Calculated properties

Q: What does r2SCAN+rVV10 give for PbYBiZrO$_6$ (space group P1)?
A: The calculated E$_{gap}$ is 2.42 eV.

Task: estimate the r2SCAN+rVV10 result for SnBi$_8$Se (space group R$\bar{3}$m).
Answer: width of the photon-energy interval showing hyperbolic behaviour 0.00 eV, chroma √(a*² + b*²) 1, CIELAB L* 98, CIE a* 0.00, CIE 1976 colour parameter b* 1 and smallest principal plasma frequency ħω_p 1.55 eV